Calculated properties

When ordered GaSe0.375S0.625 in P3m1 is calculated with HSE06+D3, the computed widest gap near the Fermi level is 2.250 eV and the computed gap between filled and empty levels is 2.250 eV.
We ran BEEF-vdW on AcZn2VN4 in I-42m and found that its computed band gap is 1.18 eV.
We ran DFT-PBEsol on the (100) surface of Ni3In in I4/mmm (7.5 Å film) and found that its mean distance to the nearest neighbour is 2.479 Å, its distance between the film's outermost nuclei is 6.112 Å and its shortest distance between two atoms is 2.438 Å.
When the (110) surface of IrRh2Pt in P4/mmm (3.8 Å film) is calculated with TM, the work function is 5.54 eV.
We ran r2SCAN+SOC on the (010) ordered Ta0.5Nb0.5Mo surface in Cmm2 (4.6 Å thick) and found that its work function is 4.57 eV.
We ran DFT-r2SCAN on Cd8Zn2SeS7Te2 in C2 and found that its volume is 26.2 Å³/atom.
We ran MACE-MPA-0 (machine-learned potential) on a neutral La monovacancy (8-fold site) in La2Pt3PdSn2 in P3m1 (32-atom simulation cell, with respect to the elemental phases) and found that its defect formation energy is 4.30 eV.
When Ca3Cu3Zn8 in C2/m is calculated with DFT-HSE06, the density of states within about 0.4 eV of the Fermi level is 0.350 states/eV per atom.
We ran DFT-r2SCAN on the (100) surface of Pt2CuIn in I4/mmm (4.0 Å film) and found that its computed band gap is 0.00 eV.
We ran DFT-PBEsol on a neutral Ni-on-Al antisite (next to 6 Ni) in Zr2PdNi3Al2 in P3m1 (32-atom simulation cell, with respect to the elemental phases) and found that its defect formation energy is 1.42 eV.
When rutile VO2 is calculated with DFT-r2SCAN, the density of states within about 0.4 eV of the Fermi level is 0.467 states/eV per atom, the spin polarisation near the Fermi level is 99.59 % and the largest spin moment on one atom is 1.118 μB.
When substitutional Ge on the C site (site 1 of 2) in Ta4AlC3 in P63/mmc (4.17% Ge-doped) is calculated with DFT-r2SCAN, the lattice constant a is 3.144 Å, the lattice constant c is 24.26 Å, the mean distance from the doped site to its 6 nearest neighbours is 2.425 Å and the change in volume per atom is 1.611 %.
We ran DFT-r2SCAN on the (11-20) Sc2CuGa3 surface in P3m1 (4.2 Å thick) and found that its density of states within about 0.2 eV of the Fermi level is 0.801 states/eV per atom.
We ran MGGAC on the (101) Hf5SnSb2 surface in I4/mcm (12.5 Å thick) and found that its work function is 4.02 eV.
We ran HLE17 on substitutional Fe on the Al site in delafossite CuAlO2 in R-3m (1 in every 16 substituted) and found that its net spin moment of the cell is 4.991 μB and its largest spin moment on one atom is 3.994 μB.
When a neutral Al-on-Au antisite in Sr2Au2Al in Fdd2 (30-atom simulation cell, with respect to the elemental phases) is calculated with DFT-r2SCAN, the defect formation energy is 1.20 eV.